At the N12 level, W2Co3PtNi2 [Pmm2, orthorhombic] (ε_[001] = +1.5%, uniaxial) shows a N(E) within ~0.2 eV of EF of 0.797 states/eV per atom, a strain energy per atom of 1.650 meV per atom and a uniaxial tensile stress (negative in compression) of 3.091 GPa.